amorphous InGaZnO4 (cooled at 270 K/ps), O vacancy (charge +1; the missing O was bonded to 1 In, 1 Ga and 2 Zn; nearest metals Ga at 1.8 Å, Zn at 2.1 Å, In at 2.3 Å, Zn at 2.7 Å and Ga at 3.5 Å) by HSE06 on r2SCAN geometries (remark: not checked against measurements; a learned potential made the glass; it may ionize in a larger cell; this form is never the stable one in HSE06) -> standard deviation of the whole ESR pattern from In, Ga and H hyperfine splittings 45.6 mT, standard deviation of the whole ESR pattern from In, Ga and H hyperfine splittings (without the nucleus that adds most) 18.0 mT, participation ratio of the spin (as a share of a cell of about 170 atoms) 0.050